1. CrTi₈ in I4/mmm, no. 139: r2SCAN meta-GGA lattice parameter a 9.751 angstrom, cell parameter along the c axis 3.133 angstrom, mass per unit volume 4.850 g/cm³, average nearest-neighbor distance 2.675 angstrom
2. AuAgK₂S₂ in C2/m, no. 12: EV93 me* 0.46 m₀
3. SnNiAu in P6̄2m, no. 189, ε_biax = +1.6% in the (112̄0) plane: r2SCAN meta-GGA lattice parameter a 7.440 angstrom, cell parameter along the c axis 3.254 angstrom, mass per unit volume 12.21 g/cm³, average nearest-neighbor distance 2.648 angstrom, smallest first-neighbour distance of tin 2.590 angstrom, maximum distance from Sn to its first-shell neighbors 3.254 angstrom
4. anatase TiO₂ in I4₁/amd, no. 141: r2SCAN meta-GGA me* 0.63 m₀; vs observed: electron mass 1 m_e (anatase, smallest effective mass, slightly oxygen-deficient)
5. AuNiAg₂ in P4/mmm, no. 123, 4.5 GPa: r2SCAN meta-GGA lattice parameter a 2.805 angstrom, cell parameter along the c axis 7.670 angstrom, mass per unit volume 12.97 g/cm³, average nearest-neighbor distance 2.673 angstrom, smallest first-neighbour distance of silver 2.629 angstrom, maximum distance from Ag to its first-shell neighbors 2.895 angstrom
6. Nb6CuAsP in P-6, +2.4% biaxial strain in the (0001) plane: r2SCAN meta-GGA lattice parameter a 7.166 angstrom, cell parameter along the c axis 3.414 angstrom, mass per unit volume 7.948 g/cm³, average nearest-neighbor distance 2.573 angstrom, smallest first-neighbour distance of copper 2.542 angstrom, maximum distance from Cu to its first-shell neighbors 2.542 angstrom
7. TiNi6Bi in P4/mmm: MACE-MPA-0 (machine-learned potential) formation enthalpy -0.16 eV/atom
8. V2MoSn in Ama2, -0.75% biaxial strain in the (010) plane: DFT (PBEsol) volume 15.1 Å^3/atom
9. pyrite-type PbO₂, [111] axis strained uniaxially by +3%: DFT-LDA total energy per atom referenced to zero strain 6.393 meV atom⁻¹, axial stress under uniaxial loading (tensile positive) 5.682 GPa
10. GaB₂As₃ in P6₃mc, no. 186, lattice fixed to that of AlB₂As₃: DFT-LDA calculated VBM–CBM gap 0.00 eV
11. Lu₂S₃ in Pnma, no. 62, [001] axis strained uniaxially by -2%: PET-OMat-S (machine-learned potential) total energy per atom referenced to zero strain 1.947 meV atom⁻¹, axial stress under uniaxial loading (tensile positive) -1.554 GPa
12. AlZnHf₂ in Pmmm, no. 47: DFT-LDA volume 17.3 Å^3/atom
13. NiVSrAs₂ in I4̄m2, no. 119: MACE-MPA-0 (machine-learned potential) (remark: without LO-TO splitting) highest optical phonon frequency at Γ 243 cm-1
14. PtCoSe₄ in P2/c, no. 13: PBEsol+DMFT largest long-lived d-shell local moment in the paramagnetic state 0.075 Bohr magnetons, largest instantaneous d-shell magnetic moment 1.341 Bohr magnetons, QP mass enhancement 1.109
15. AgAl₅ in Pmma, no. 51: PET-OMat-S (machine-learned potential) (remark: without LO-TO splitting) highest optical phonon frequency at Γ 325 cm-1
16. Zn₂Ir₃Sr in P6/mmm, no. 191: SevenNet-0 (machine-learned potential) bulk modulus B0 144 GPa